First-principles data

transition-state theory on optB88-vdW//r2SCAN+rVV10 gives the reaction O-H* + AlHMe2 → O-AlHMe* + CH4 (AlHMe2 = hydridodimethylaluminium) at a full inhibitor layer of (dimethylamino)trimethylsilane (bound by SiMe3(NMe2) + H* → SiC3H9* + C2H7N; 2.8 per nm²) on non-crystalline SiO₂ with 4.1 surface OH groups per square nanometer (cell footprint 1.45 nm², gas pressure set to 10 Pa) (remark: not checked against measurements; one patch of a glass that a learned potential made; the slab has a lower form; with estimated vibrations) a kB T² d ln k/dT for the reaction from the adsorbed state at 250 °C of 0.80 eV, a log k (base 10, k in s⁻¹) for the surface reaction from the adsorbed state at 250 °C of 5.5, a log10 kr (reverse reaction, kr in s⁻¹) at 250 °C of -8.4 and a log10 γ (γ = reaction probability per collision) at 250 °C of -6.8.

transition-state theory on HSE06-D3(BJ)//r2SCAN+rVV10 predicts that the reaction [C4H10O3Si]H* + HfCl4 → [C4H10O3Si]HfCl3* + HCl at a full inhibitor layer of butyltrihydroxysilane (bound by Si(nBu)(OH)3 + OH* → SiC4H11O3* + H2O; 4.2 per nm²) on non-crystalline HfO₂ with 6.7 surface OH groups per square nanometer (cell footprint 1.19 nm², gas pressure set to 10 Pa) (remark: not checked against measurements; from a constrained structure, not a true saddle; one patch of a glass that a learned potential made; the products lie above the transition state; the reference layer relaxed to a lower form; with estimated vibrations) has a log k (base 10, k in s⁻¹) for the surface reaction from the adsorbed state at 250 °C of 5.9 and a log10 γ (γ = reaction probability per collision) at 250 °C of -5.5.

transition-state theory on optB88-vdW//r2SCAN+rVV10 gives the reaction [C4H10Si]* + Ru(tmm)(CO)3 → [C4H10Si]Ru(tmm)(CO)2* + CO (Ru(tmm)(CO)3 = tricarbonyl(trimethylenemethane)ruthenium) at a full inhibitor layer of butylsilane (bound by SiH3(nBu) → SiC4H10* + H2; 6.3 per nm²), less one molecule per cell, on bare (0001) face of ruthenium (cell footprint 1.57 nm², gas pressure set to 10 Pa) (remark: not checked against measurements; a structure isn't fully relaxed; from a constrained structure, not a true saddle; the reference layer relaxed to a lower form; with estimated vibrations) a log k (base 10, k in s⁻¹) for the surface reaction from the adsorbed state at 250 °C of -52.7.

transition-state theory on rev-vdW-DF2//r2SCAN+rVV10 gives the reaction Mo(CO)6 → Mo(CO)5* + CO* at a full inhibitor layer of ethanol (bound by EtOH → C2H5O* + ½ H2; 6.7 per nm²), less one molecule per cell, on clean (100) surface of TiN (cell footprint 1.78 nm², gas pressure set to 10 Pa) (remark: not checked against measurements; a product has no bond to the surface, and might desorb; with estimated vibrations) a log10 kr (reverse reaction, kr in s⁻¹) at 250 °C of 8.8.

transition-state theory on rev-vdW-DF2//r2SCAN+rVV10 predicts that the reaction AlCl3 → AlCl2* + Cl* at a full inhibitor layer of butanethiol (bound by BuSH → C4H9S* + ½ H2; 6.1 per nm²) on bare (110) face of tungsten (cell footprint 1.48 nm², gas pressure set to 10 Pa) (remark: not checked against measurements; from a constrained structure, not a true saddle; the inhibitors move aside, over an unknown barrier; the top may be a constrained point on the way into the layer; with estimated vibrations) has a kB T² d ln k/dT for the reaction from the adsorbed state at 250 °C of 3.04 eV, a log k (base 10, k in s⁻¹) for the surface reaction from the adsorbed state at 250 °C of -16.5, a log10 kr (reverse reaction, kr in s⁻¹) at 250 °C of -8.4 and a log10 γ (γ = reaction probability per collision) at 250 °C of -30.2.

transition-state theory on rev-vdW-DF2//r2SCAN+rVV10 predicts that the reaction Mn(iPr-amd)2 → Mn(iPr-amd)* + iPr-amd* (Mn(iPr-amd)2 = bis(N,N'-diisopropylacetamidinato)manganese) on bare (111) face of copper (cell footprint 1.48 nm², gas pressure set to 10 Pa) (remark: this method missed its lab check on sticking probabilities; crowded by its periodic images; from a constrained structure, not a true saddle; the adsorbed molecule has a nearly broken bond; with estimated vibrations) has a log k (base 10, k in s⁻¹) for the surface reaction from the adsorbed state at 250 °C of 12.8 and a log10 of the site-normalized forward reaction rate in s⁻¹ at 250 °C, treating the reaction as irreversible of 4.1.